Simulation summary

With HSE06@PBE, we obtain for Ge3N4 (P31c) (biaxial ε∥ = -2.4%, (0001) plane) a calculated min. direct gap of 3.941 eV.